First-principles data

We ran DFT-PBEsol on Cd₇HgSe₇Te (space group Cm) and found that its calculated energy separation between the highest filled and lowest empty states is 0.078 eV. We ran vdW-DF2 on Zn_{Au}[0] in IrAu₂Zn₅ (space group C2/m) (supercell of 32 atoms) and found that its density of states within about 0.4 eV of the Fermi energy is 0.290 states/eV per atom. We ran DFT-r2SCAN on Pd substituting for Pt in Fe3Pt (space group R-3m) (1 in 8) and found that its substitution energy is 0.5 eV. When the (110) surface of Ba2CaTeO6 (space group Fm-3m) (8.9 Å film) is calculated with MS0 (remark: doubtful: it includes the strain energy of another functional's geometry), the surface formation energy is 1.2 J/m^2. We ran r2SCAN+D3(BJ)-ATM on Pd_{Au} in A15 V₃Au (site fraction 1/8) and found that its density of states within about 0.4 eV of the Fermi energy is 1.064 states/eV per atom, its DOS spin polarization near E_F is 22.02 %, its net spin magnetization integrated over the cell is 14.76 μB and its largest local magnetic moment (spin contribution) is 0.569 μB. We ran DFT-HSE06 on the (100) surface of ZrNi2Si2 (space group I4/mmm) (5.6 Å film) and found that its density of states within about 0.2 eV of the Fermi energy is 0.512 states/eV per atom. When Au_{Mg} in Mg₂SnGeN₄ (space group Pmn2₁) (site fraction 1/8) is calculated with DD-RSH-CAM (remark: doubtful), the calculated largest E_g near the Fermi energy is 1.887 eV. When Y6CoBi2 (space group P-62m) is calculated with DFT-PBEsol, the density of states within about 0.4 eV of the Fermi energy is 1.172 states/eV per atom. When C_{N} (site 1 of 5) in Ga₈N₅P₃ (space group P3m1) (site fraction 1/15) is calculated with DFT-r2SCAN, the lattice parameter a is 3.413 Å, the c is 22.84 Å, the mean dopant-site bond length (CN = 4) is 2.003 Å and the ΔV/V (per-atom volumes) is 0.191 %. We ran MACE-MPA-0 (machine-learned potential) on PtAu8 (space group I4/mmm) and found that its atomic volume is 18 A^3/atom. We ran HISS on InAuAs₂(010) surface (space group C2/m) (5.5-Å-thick slab) (remark: doubtful) and found that its density of states within about 0.2 eV of the Fermi energy is 0.240 states/eV per atom. When PdPtGe (space group P3m1) is calculated with DFT-PBEsol (remark: without LO-TO splitting), the ω_max(Γ) is 238 1/cm. We ran DFT-r2SCAN on Co₂BiO₆ (space group P-31m) and found that its lattice parameter a is 4.865 Å and its c is 4.609 Å. When Ni₃Cu (space group P4/mmm) is calculated with PBEsol+DMFT, the calculated bandgap energy is 0.0 eV. When ZrTiN₂(001) surface (space group I4₁/amd) (8.8-Å-thick slab) is calculated with SCAN+rVV10 (remark: doubtful: it includes the strain energy of another functional's geometry), the surface formation energy is 1.8 J/m^2. We ran DFT-r2SCAN on Sr₂Zn₄GeSi₃ (space group P-4m2) and found that its atomic volume is 19 A^3/atom. We ran DFT-PBEsol on Rh substituting for Cu (site 1 of 2) in Cu3AsSe4 (space group I-42m) (1 in 12) and found that its density of states within about 0.4 eV of the Fermi energy is 0.417 states/eV per atom. When Hf₃Zr₃C₂P₂ (space group Cm) is calculated with DFT-HSE06 (remark: doubtful: it includes the strain energy of another functional's geometry), the mixing enthalpy with respect to Cmcm Zr₃CP and Cmcm Hf₃CP is -1.271 meV per atom. We ran DFT-r2SCAN on In6P2As3Sb (space group P3m1) and found that its density of states within about 0.4 eV of the Fermi energy is 0.442 states/eV per atom. When Ba₄Mg₂AsO₅ (space group P1) (mid pair) is calculated with DFT-r2SCAN, the shortest As–As distance is 2.513 Å. We ran MACE-MPA-0 (machine-learned potential) on TaNbCo (space group Fmmm) (remark: without LO-TO splitting) and found that its ω_max(Γ) is 248 1/cm. When KNa2Au3P2 (space group R-3m) is calculated with DFT (LDA), the atomic volume is 22 A^3/atom. When a neutral O interstitial in In3GaAl4Sb8 (space group Pm) (32-atom cell, from the pure elements) is calculated with DFT-HSE06 (remark: doubtful: it includes the strain energy of another functional's geometry), the formation energy is -2.0 eV. We ran DFT-r2SCAN on Cu substituting for Sn in alpha-Sn (space group Fd-3m) (1 in 32) (remark: doubtful) and found that its substitution energy is 1.5 eV.